DFT results

Q: What does DFT (r2SCAN) give for the (100) ordered Cd0.5Zn0.5As2 surface (P21/c)?
A: The VBM depth below vacuum is 4.38 eV.

Q: What does DFT (r2SCAN) give for the (101) surface of NaLaTi2O6 (Cmcm)?
A: The VBM depth below vacuum is 6.69 eV.

Task: estimate the DFT (r2SCAN) result for the (112) ZnBa2O2Te surface (P4/mbm).
Answer: VBM depth below vacuum 3.34 eV

Q: What does r2SCAN+rVV10 give for the (110) half-Heusler CoHfSb surface (F-43m) (NM calculation)?
A: The VBM depth below vacuum is 4.18 eV.

Task: estimate the DFT (r2SCAN) result for the (100) Tm2Te3 surface (Fddd) (remark: 4f levels left out).
Answer: VBM depth below vacuum 5.26 eV

Task: estimate the DFT (r2SCAN) result for the (120) ordered Ga0.2Al0.8N surface (I-4).
Answer: VBM depth below vacuum 5.77 eV

Task: estimate the DFT (r2SCAN) result for the (20-3) Na2Sr4O10 surface (C2/m).
Answer: VBM depth below vacuum 4.53 eV

Task: estimate the DFT (r2SCAN) result for the (010) ordered Hg0.25Zn0.75O surface (Pmn21).
Answer: VBM depth below vacuum 5.90 eV

Q: What does DFT (r2SCAN) give for the (101) SnBa3S5 surface (I4/mcm)?
A: The VBM depth below vacuum is 4.90 eV.

Q: What does DFT (r2SCAN) give for the (10-11) BeMgC surface (P63/mmc)?
A: The VBM depth below vacuum is 2.99 eV.

Task: estimate the DFT (r2SCAN) result for the (110) V2Zn3O8 surface (P21/c).
Answer: VBM depth below vacuum 7.65 eV

Task: estimate the r2SCAN+rVV10 result for the (100) surface of Sr2Ga2Se5 (Pbca).
Answer: VBM depth below vacuum 4.86 eV

Task: estimate the DFT (r2SCAN) result for the (110) Cd2Sb2O7 surface (Fd-3m).
Answer: VBM depth below vacuum 6.15 eV

Q: What does DFT (r2SCAN) give for the (001) Ca2As surface (I4/mmm)?
A: The VBM depth below vacuum is 2.06 eV.

Q: What does DFT (r2SCAN) give for the (310) ordered Mg0.8Zn0.2S surface (I4/m)?
A: The VBM depth below vacuum is 5.65 eV.

Task: estimate the DFT (r2SCAN) result for the (010) surface of Rb2SiO3 (Cmce).
Answer: VBM depth below vacuum 3.47 eV

Task: estimate the r2SCAN+D4 result for the (001) surface of NbS2Cl2 (C2/m).
Answer: VBM depth below vacuum 5.83 eV

Q: What does DFT (r2SCAN) give for the (11-20) surface of BeGaAsTe (R3m)?
A: The VBM depth below vacuum is 5.33 eV.

Q: What does DFT (r2SCAN) give for the (11-23) surface of BaSnN2 (R-3m)?
A: The VBM depth below vacuum is 2.86 eV.

Task: estimate the DFT (r2SCAN) result for the (1-11) SrCaS2O8 surface (P-1).
Answer: VBM depth below vacuum 7.56 eV

Q: What does DFT (PBEsol) give for the (0001) surface of Zr3N4 (R-3m)?
A: The VBM depth below vacuum is 5.31 eV.

Q: What does DFT (PBEsol) give for the (100) ThSiS4 surface (I-42d)?
A: The VBM depth below vacuum is 6.30 eV.

Q: What does r2SCAN+rVV10 give for the (010) Sn2SrO3 surface (Pcca)?
A: The VBM depth below vacuum is 5.68 eV.

Q: What does DFT (r2SCAN) give for the (01-11) Ca2SF2 surface (P-3m1)?
A: The VBM depth below vacuum is 5.10 eV.

Q: What does r2SCAN+U give for the (100) W2Ga2Cu3O12 surface (Pn-3)?
A: The VBM depth below vacuum is 6.51 eV.

Q: What does r2SCAN+U give for the (10-1) Bi2SrO4 surface (C2/c)?
A: The VBM depth below vacuum is 5.21 eV.

Q: What does r2SCAN+rVV10 give for the (11-20) Al3SbTe6 surface (P-31c)?
A: The VBM depth below vacuum is 5.55 eV.

Q: What does DFT (r2SCAN) give for the (11-20) surface of MgZnO2 (P3m1)?
A: The VBM depth below vacuum is 5.83 eV.

Q: What does DFT (r2SCAN) give for the (21-30) SnRbP surface (P63mc)?
A: The VBM depth below vacuum is 2.79 eV.

Task: estimate the DFT (PBEsol) result for the (11-1) Zr2ON2 surface (C2/c).
Answer: VBM depth below vacuum 4.27 eV

Q: What does DFT (r2SCAN) give for the (10-14) TlKO2 surface (R-3m)?
A: The VBM depth below vacuum is 4.58 eV.

Experimentally, LiF (Fm-3m) has an ionisation energy of 12 eV (photoemission threshold, Eg + Ea).
Q: What does DFT (r2SCAN) give for the (10-10) surface of wurtzite LiF (P63mc)?
A: The VBM depth below vacuum is 8.21 eV.